| Formula | Space group | Case | Functional | Remark | Computed bandgap [eV] |
|---|---|---|---|---|---|
| BiSb | R3m | - | HSE06 | doubtful: the gap is so narrow that the bands may be crossed or inverted | 0.06 |
| CaV$_2$O$_6$ | C2/c | (110) surface, slab thickness = 14.0 Å | PBEsol | - | 2.93 |
| HfFeP | Pnma | (100) surface, slab thickness = 6.2 Å | PBEsol | - | 0.00 |
| La$_3$Pd$_2$CuAl$_3$ | P$\bar{6}$2m | - | HSE06 | - | 0.00 |
| BaSrCa$_4$O$_6$ | C2/m | - | WC | - | 2.83 |
| PdAsS | P2$_1$3 | - | HSE06 | - | 0.00 |
| TaCu | P4/nmm | (101) surface, 10.4 Å film | PBEsol | - | 0.00 |
| SrCaMgP$_2$ | Cmc2$_1$ | - | r2SCAN+D3(BJ) | - | 1.41 |